Crystal	Space group	Case	Functional	Remark	Result
lutetium pyrosilicate (Lu2Si2O7)	Fd-3m, #227	-	DFT (PBEsol)	-	frequency of the lowest Γ-point optical mode (negative values denote imaginary frequencies) 43.52 cm-1
MnSTe	F-43m	-	DFT (PBEsol)	without LO-TO splitting	highest optical phonon frequency at Γ 479 cm-1
Ge2Si2C	Imm2	at 12 GPa	DFT (r2SCAN)	-	density of states within about 0.2 eV of the Fermi energy 0.079 states/eV per atom
Cs2PdO2	Immm	-	revTPSS	-	calculated bandgap energy 0.8 eV